In (indium) (I4/mmm)
functional: PBE+D3
remark: doubtful: it includes the strain energy of another functional's geometry
ΔE relative to I-43m: -13.19 meV atom⁻¹